| formula | space group | case | theory | vibrational energy ħω of P in the fixed host (lowest of three modes) [meV] | vibrational energy ħω of P in the fixed host (middle of three modes) [meV] | vibrational energy ħω of P in the fixed host (highest of three modes) [meV] |
|---|---|---|---|---|---|---|
| RuAl | Pm-3m, cubic | P at a vacancy trap on the Al sublattice, phosphorus with 8 Ru and 6 Al in its coordination shell | DFT-r2SCAN | 30 | 30 | 30 |